(1 1 0) cubic RhCoAl2 surface [Fm-3m], film 16.4 angstroms in thickness by DFT-PBEsol → work function 4.97 eV